Q: What does SevenNet-l3i5 (machine-learned potential) give for Hf<sub>3</sub>NbFe<sub>8</sub> (P3m1)?
A: The volume is 13.9 Å³ per atom.

Task: estimate the SevenNet-0+D3(BJ) (machine-learned potential) result for Rb<sub>2</sub>BaMgP<sub>2</sub>O<sub>8</sub> (P-3m1).
Answer: volume 14.1 Å³ per atom